Computed values

Compound	Symmetry	System	Functional	Relative weight of the Wigner coherence term in κ_lat at 300 K (BTE with an ML interatomic potential) [%]	Four-phonon scattering fraction for heat-carrying phonons at 300 K (BTE, MLIP) [%]	κ-weighted median phonon MFP (MLIP, BTE, 300 K) [nm]	κ_L along a at 300 K (MLIP, BTE) [W/mK]	MLIP-based phonon thermal conductivity in the b direction at 300 K from Boltzmann transport theory [W/mK]	Lattice contribution to the c-axis thermal conductivity at 300 K from Boltzmann transport theory with a machine learning potential (MLP) [W/mK]
Cs4TlPb2BiO6	P21	temperature: 300	Boltzmann equation in PET-MAD, on a structure that the potential relaxed and DFT didn't	31.07	11.6	18.9	0.60	0.66	0.53